- ZrH₂Cl₃ in P6₃/mmc, hexagonal: r²SCAN+rVV10 density of electronic states at ε_F 0.069 per eV per atom